Q: What does ωB97X-D3(BJ) give for the gas-phase abstraction Ru(C2H5)Cp(CO)2 + NH2 → Ru(C2H4)Cp(CO)2 + NH3?
A: The d(C-H) for the reacting bond of reactant 1 is 1.10 Å, the first-reactant Mayer bond order for the C–H bond that undergoes reaction is 0.97, the Hirshfeld atomic charge on ruthenium in reactant 1 is 0.33 e and the q$_{Hirshfeld}$(C) at the reaction site in the first reactant is -0.14 e.

Task: estimate the HSE06//r2SCAN+rVV10 result for bixbyite-type Y$_{2}$O$_{3}$(111) with 9.3 HF per nm² adsorbed on the clean surface (in-plane supercell area: 1.94 nm2) (remark: a rebuilt layer, which a real surface needn't reach).
Answer: surface-modification-induced change in vacuum level relative to the electrostatic potential at the slab center -0.28 eV

Task: estimate the PBEsol result for interstitial Ca diffusion in monoclinic ZrO$_{2}$ (path: the lowest for long-range travel within one plane, charge +2) (remark: a rival form or path lies close; not checked against measurements).
Answer: ΔP$_{min}$, lowest principal value of the transition-state elastic dipole tensor less the orientational average of the ground-state one (P > 0 for expansion) 3.8 eV, intermediate principal value of the saddle-point elastic dipole tensor relative to the orientation-averaged ground state (positive = expansive) 4.3 eV and highest principal value of the activation elastic dipole tensor (saddle point minus orientation-averaged ground state, positive for expansion) 11.2 eV

Task: estimate the harmonic transition-state theory on optB88-vdW//rev-vdW-DF2 result for splitting of CH$_{3}$CH* into co-products CH$_{3}$* and CH* on the (111) face of rhodium (remark: the same calculation in rev-vdW-DF2 missed its lab check on barriers).
Answer: log10 of the rate constant of the forward reaction in s⁻¹ at 200 °C 3.2, log10 of the rate constant of the forward reaction in s⁻¹ at 300 °C 4.9, log10 of the rate constant of the forward reaction in s⁻¹ at 400 °C 6.1 and 300 °C reverse rate constant per site at unit coverages, log10(k/s⁻¹) 3.6

Q: What does r²SCAN give for an O atom (of a hydroxyl; neighbours Ga at 1.93 Å (which has 4 O), Zn at 2.18 Å (4 O); H at 0.975 Å; 0.98 Å from the defect) at interstitial H (charge +1; as a hydroxyl; nearest metals Ga at 2.4 Å, Zn at 2.5 Å, Zn at 2.7 Å, Zn at 2.7 Å and Zn at 3.2 Å) in low-density amorphous InGaZnO$_{4}$ (4.75 g/cm³) (remark: such values missed their lab check; a learned potential made the glass; the sign means little, as η is near 1)?
A: The C_Q (e²qQ/h) of ¹⁷O is -6.48 MHz and the electric field gradient asymmetry parameter is 0.89.

Q: What does r2SCAN+rVV10 give for tetragonal (P42/nmc) ZrO2 with N on 3.12% of the anion sites and H on 3.12% of the anion sites (Zr$_{32}$O$_{60}$N$_{2}$H$_{2}$ supercell, zero stress)?
A: The cell volume divided by the number of cation sites is 33.46 Å^3.

Task: estimate the ωB97M-V/SMD//B3LYP-D4 result for the second intermediate in the aqueous cleavage of the Si-O bond of Si(OH)3-OGa(OH)2(H2O) (a cluster model of a silicate of Ga) by water (3 further explicit waters, in pure water, associative path; at this point: adduct).
Answer: Wiberg index of the scissile Si–O bond to the leaving group 0.41, IAO net charge q(Si) of the central atom 1.88 e and charge of the departing O atom in the intrinsic atomic orbital basis -0.84 e

Task: estimate the PBEsol ΔSCF on HSE06 geometries result for an Al atom (bonded to 3 O at 1.75 to 1.79 Å and 1 N at 1.85 Å; bonded to the added N; 3.7 Å into the amorphous Al2O3 from the interface) at an O vacancy with added N (charge -1; 2.6 Å into the amorphous Al2O3 from the interface) in a stack of a-Al$_{2}$O$_{3}$/a-InGaZnO$_{4}$ stack (remark: atoms' shifts narrowly missed their lab check; one small model of the interface; includes a wider rearrangement of the stack; the frozen core made Al's shifts 12% off in test molecules).
Answer: Al 2p BE shift (reference: mean peak position inside the amorphous Al$_{2}$O$_{3}$, defect absent) -0.68 eV, initial-state contribution to the Al 2p core-level shift relative to the mean line position inside defect-free amorphous Al$_{2}$O$_{3}$ -0.60 eV and screening contribution to the Al 2p binding-energy shift with respect to the average inside the a-Al$_{2}$O$_{3}$ without the defect -0.08 eV

Q: What does rev-vdW-DF2 give for the decomposition of surface-bound (CH$_{3}$)$_{3}$CN to surface-bound CH$_{3}$C(CH$_{2}$)(CH$_{3}$)N and H on Mo(110) with 7.1 coadsorbed Cl atoms per nm² (periodic surface cell of 1.12 square nanometres) (remark: this method missed its lab check on clean surfaces' barriers; the layer rearranges into a higher form than its reference, and a lower one may exist)?
A: The activation energy from the adsorbed reactant is 0.99 eV, the E$_{a}$,rev (from separately adsorbed products) is 0.46 eV and the transition-state destabilization relative to the clean surface, both energies referenced to the gas (positive = less stable) is 1.38 eV.

Q: What does optB88-vdW//rev-vdW-DF2 give for the reaction Ir(CH2CHCCH2)(Cp)* → Ir(Cp)* + CH2CHCCH2* on Ir(211) (remark: the same calculation in rev-vdW-DF2 missed its lab check)?
A: The activation energy from the adsorbed reactant is 0.31 eV.

Q: What does r2SCAN+rVV10 give for a freestanding Ga$_{2}$O$_{3}$ membrane with (100) faces and 6 cation layers, taken from the β polymorph (C2/m) (surface cell repeated 2 by 1, nothing adsorbed, indexed using cell edges of 12.2, 3.0 and 5.8 Å) (remark: not checked against measurements)?
A: The mean interplanar spacing of cation planes 1 and 2 over both film surfaces, indexed from each surface inwards is 2.967 Å, the mean interplanar spacing of cation planes 2 and 3 over both film surfaces, indexed from each surface inwards is 2.942 Å and the mean interplanar spacing of cation planes 3 and 4 over both film surfaces, indexed from each surface inwards is 2.969 Å.

Q: What does harmonic transition-state theory on rev-vdW-DF2 give for the reaction SiI3OH* → SiI2OH* + I* on Si-terminated tetragonal MoSi2(112) (remark: this method missed its lab check on barriers)?
A: The log10 of the rate constant of the forward reaction in s⁻¹ at 200 °C is 10.1, the log10 of the rate constant of the forward reaction in s⁻¹ at 300 °C is 10.6, the log10 of the rate constant of the forward reaction in s⁻¹ at 400 °C is 11.0, the 300 °C reverse rate constant per site at unit coverages, log10(k/s⁻¹) is -3.5 and the log10 of the reactive sticking coefficient at 300 °C is -0.7.

Q: What does scalar-relativistic r2SCAN give for a pair of neutral Li and Ti atoms in vacuum (lowest-lying state found, measured from the free-atom dissociation limit) (remark: not checked against measurements)?
A: The interaction energy ΔE$_{int}$ at 0.3 Å is 688.6 eV, the interaction energy ΔE$_{int}$ at 0.35 Å is 474.6 eV, the interaction energy ΔE$_{int}$ at 0.4 Å is 337.2 eV and the interaction energy ΔE$_{int}$ at 0.45 Å is 247.2 eV.

Q: What does PBEsol give for O diffusion along the coincidence interface of Cu(111) with Ta-terminated WC-type TaN(0001) (4:3 surface unit cells, twist angle 30°, in-plane strain in TaN of -0.6% and -0.6%) (remark: the same calculation in r2SCAN missed its lab check; an idealized interface)?
A: The ΔE for moving the solute from its most stable bulk Cu site to the segregation site (negative = downhill) is -2.74 eV.

Q: What does r²SCAN give for an O atom (neighbours Zn at 1.93 Å (which has 4 O), Zn at 1.94 Å (4 O), In at 2.01 Å (5 O), Zn at 2.16 Å (5 O)) in amorphous In-Ga-Zn oxide (In:Ga:Zn = 4:1:1) (defect-free, quenched sample 1) (remark: not checked against measurements; a learned potential made the glass)?
A: The initial-state O 1s binding energy relative to the average for oxygen in the defect-free film is -0.08 eV.

Q: What does r²SCAN give for a substrate-free layer, 1.17 nm thick, parallel to the (11$\bar{2}$0) plane of WC in P$\bar{6}$m2 (8 monolayers) (remark: magnetic here, unlike the bulk, perhaps spuriously)?
A: The optimized spacing between layers 1 and 2, counted from the top surface is 1.322 Å, the optimized spacing between layers 2 and 3, counted from the top surface is 1.473 Å and the optimized spacing between layers 3 and 4, counted from the top surface is 1.452 Å.